| compound | symmetry | functional | remark | energy of mixing ΔE_mix (reference states: WMoGe4 and WMoSi4, both in space group P4/mmm) [meV per atom] |
|---|---|---|---|---|
| W2Mo2Si7Ge | I4mm | r²SCAN+rVV10 | doubtful: it includes the strain energy of another functional's geometry | 9.949 |